Simulation summary

The (110) surface of HoNiBi (F-43m) (4.5 Å film) was studied in PBEsol (remark: doubtful), where its D(E) averaged from about 0.2 eV below to about 0.2 eV above E<sub>F</sub> equals 1.844 states/eV per atom and its spin polarization P close to the Fermi level equals -74.92 %.
Within HSE06, the (100) surface of Sc5SiTe4 (I4/m) (13.6 Å film) is found to have a work function φ of 3.09 eV.
Within r2SCAN, the Vac<sub>Ti</sub>[0] defect in TiVSi<sub>4</sub> (C2/m) (36-atom cell) is found to have a D(E) averaged from about 0.4 eV below to about 0.4 eV above E<sub>F</sub> of 0.354 states/eV per atom.
Within HSE06, a freestanding sheet of ZrSnS<sub>4</sub> is found to have an ionization potential (IP) of 7.28 eV.
Mg<sub>2</sub>Zn<sub>3</sub>Se<sub>2</sub>Te<sub>3</sub> (Cm) was studied in HISS, where its theoretical widest DOS gap near the Fermi level E<sub>F</sub> equals 1.975 eV and its theoretical HOMO-LUMO gap equals 1.975 eV.
Within HSE06, the La<sub>Al</sub>[0] defect (site 2 of 5) in La<sub>2</sub>AgAl<sub>7</sub> (P-4m2) (40-atom cell) is found to have a D(E) averaged from about 0.4 eV below to about 0.4 eV above E<sub>F</sub> of 0.320 states/eV per atom.
Within PET-OMat-S (machine-learned potential), the (0 1 0) surface of Cu<sub>2</sub>SnTe<sub>3</sub> (Imm2) (12.9 Å film) is found to have a surface energy γ of 0.26 J/m^2.
Within r2SCAN+rVV10, the P<sub>Po</sub> defect in Ba<sub>2</sub>CdPoO<sub>6</sub> (Fm-3m) (1 in 4) is found to have a total magnetic moment per cell of 1.074 μ_B and a max. atomic spin moment m<sub>s</sub> of 0.167 μ_B.
The Sn<sub>i</sub>[0] defect in BaSn<sub>2</sub>O<sub>3</sub> (Pnna) (24-atom cell, from the pure elements) was studied in LDA (remark: doubtful: it includes the strain energy of another functional's geometry), where its formation energy E<sub>f</sub> equals 2.18 eV.
Within r2SCAN+SOC, the (1 0 0) surface of YRh<sub>2</sub>Ga<sub>2</sub> (P4/nmm) (4.2 Å film) is found to have a work function φ of 4.14 eV.
Within HSE12, the (11-20) surface of CsCaSbCl<sub>6</sub> (P312) (14.0 Å film) is found to have an electron affinity of 2.87 eV.
The Si<sub>N</sub>[0] defect (next to 1 Ge) in Sn<sub>3</sub>GeSi<sub>2</sub>N<sub>8</sub> (R3m) (28-atom cell, from the pure elements) was studied in PET-OMat-S+D3(BJ) (machine-learned potential), where its formation energy E<sub>f</sub> equals 6.50 eV.
The Mo<sub>W</sub> defect in Sc<sub>2</sub>W<sub>2</sub>C<sub>3</sub> (P-1) (1 in 10) was studied in r2SCAN, where its a equals 3.185 Å, its unit-cell edge length b equals 5.454 Å, its cell parameter along the c axis equals 5.708 Å, its average distance from the dopant site to its 4 nearest neighbors equals 2.104 Å and its ΔV/V (per-atom volumes) equals 0.053 %.
Within N12, ZnHg<sub>2</sub>SSe<sub>2</sub> (Cmc2<sub>1</sub>) is found to have an elastic Debye temperature θ<sub>D</sub> of 187.8 K.
Within r2SCAN, TaRuO4 (I41md) is found to have a total magnetic moment per atom of 0.17 μ_B/atom.
Within BEEF-vdW, TaNb<sub>3</sub>Cr<sub>8</sub> (P-4m2) (remark: doubtful: it includes the strain energy of another functional's geometry) is found to have an energy of mixing ΔE<sub>mix</sub> (reference states: TaCr<sub>2</sub> and NbCr<sub>2</sub>, both in space group Fd-3m) of -0.272 meV atom⁻¹.
The (11-20) surface of In<sub>5</sub>NP<sub>4</sub> (R3m) (6.1 Å film) was studied in r2SCAN+D3(BJ)-ATM, where its theoretical energy gap equals 0.94 eV.
Within HISS, HfTi<sub>4</sub>Se<sub>8</sub>Te<sub>2</sub> (P-3m1) is found to have a D(E) averaged from about 0.4 eV below to about 0.4 eV above E<sub>F</sub> of 0.222 states/eV per atom.
The V<sub>Cu</sub>[0] defect in Cu<sub>2</sub>In (Cmcm) (36-atom cell, Cu-rich) was studied in PBEsol, where its formation energy E<sub>f</sub> equals 0.50 eV.
Within rev-vdW-DF2, Ga substituting for V in MoVSe2Te2 (P-6m2) (1 in 4) (remark: doubtful) is found to have a total magnetic moment per cell of 3.502 μ_B.
Within LDA, the Ba<sub>Rb</sub> defect in RbKAuSb (P2<sub>1</sub>/m) (1 in 8) (remark: doubtful: it includes the strain energy of another functional's geometry) is found to have a substitutional energy of -0.28 eV.
A neutral Hf vacancy in CuBiHfS4 (Imma) (28-atom cell) was studied in HSE06 (remark: doubtful: the moment doesn't fit the electron count, so bands are partly filled on this k-mesh), where its theoretical widest DOS gap near the Fermi level E<sub>F</sub> equals 0.929 eV, its theoretical HOMO-LUMO gap equals 0.000 eV, its total magnetic moment per cell equals 3 μ_B and its max. atomic spin moment m<sub>s</sub> equals 0.223 μ_B.
The (1 0 0) surface of Hf<sub>2</sub>TaGe<sub>2</sub> (P4/mbm) (10.3 Å film) was studied in optB86b-vdW, where its D(E) averaged from about 0.2 eV below to about 0.2 eV above E<sub>F</sub> equals 0.727 states/eV per atom.
Within SCAN0, M'-LuTaO<sub>4</sub> is found to have a theoretical widest DOS gap near the Fermi level E<sub>F</sub> of 6.740 eV and a theoretical HOMO-LUMO gap of 6.740 eV.